crystal, symmetry, case, theory, remark, ΔE_sub [eV]
Zr₂TiMoC₄, R3m, "B substituting for C (B_C) (next to 3 Mo and 3 Zr), substituted fraction x = 1/16", HSE06, -, 0.02
Zn2SnSiP4, I-4, "Ge substituting for P, 1 in 16", PET-MAD-S 1.6 (machine-learned potential), -, 1.39
InGa₅PAs₅, P2, "Se substituting for As (Se_As) (site 3 of 3), substituted fraction x = 1/10", r2SCAN+D4, doubtful, 0.50
In₅Ga₂AsSb₆, Cm, "Pb substituting for Ga (Pb_Ga) (next to 1 As and 3 Sb), substituted fraction x = 1/6", PBEsol, doubtful, 0.72